{"compound": "t-ZrO2", "system": "lithium on the zirconium site (Li_Zr)", "method": "HSE06", "d_min(Li–O), q = +2 [Å]": 1.84, "displacement of Li from the lattice site in charge state +2 [Å]": 0.77, "d_min(Li–O), q = -1 [Å]": 2.00, "displacement of Li from the lattice site in charge state -1 [Å]": 0.36, "d_min(Li–O), q = -3 [Å]": 2.12, "displacement of Li from the lattice site in charge state -3 [Å]": 0.02}
{"compound": "alpha-quartz SiO2", "system": "interstitial lithium atom (Li_i)", "method": "r²SCAN", "remark": "this charge state isn't settled", "d_min(Li–O), q = 0 [Å]": 1.85}
{"compound": "anatase TiO2", "space_group": "I41/amd, #141", "system": "lithium on the titanium site (Li_Ti)", "method": "DD-RSH-CAM", "remark": "this charge state isn't settled", "d_min(Li–O), q = -3 [Å]": 2.04, "displacement of Li from the lattice site in charge state -3 [Å]": 0.01}
{"compound": "ferroelectric orthorhombic HfO2", "system": "lithium on the hafnium site (Li_Hf)", "method": "HSE06", "d_min(Li–O), q = -3 [Å]": 2.00, "displacement of Li from the lattice site in charge state -3 [Å]": 0.33}
{"compound": "hexagonal La2O3", "system": "interstitial lithium atom (Li_i)", "method": "DD-RSH-CAM", "d_min(Li–O), q = 0 [Å]": 2.27}
{"compound": "tungsten oxide WO3", "space_group": "P21/c, #14", "system": "interstitial lithium atom (Li_i)", "method": "HSE06", "d_min(Li–O), q = +1 [Å]": 2.14, "d_min(Li–O), q = 0 [Å]": 2.07}
{"compound": "B-Nb2O5", "space_group": "C2/c", "system": "interstitial Li", "method": "DD-RSH-CAM", "d_min(Li–O), q = +1 [Å]": 1.95, "d_min(Li–O), q = 0 [Å]": 1.96}
{"compound": "MgO", "space_group": "Fm-3m", "system": "Li on Mg's site", "method": "DD-RSH-CAM", "d_min(Li–O), q = +1 [Å]": 1.90, "displacement of Li from the lattice site in charge state +1 [Å]": 0.33, "d_min(Li–O), q = 0 [Å]": 1.93, "displacement of Li from the lattice site in charge state 0 [Å]": 0.24, "d_min(Li–O), q = -1 [Å]": 2.15, "displacement of Li from the lattice site in charge state -1 [Å]": 0.02}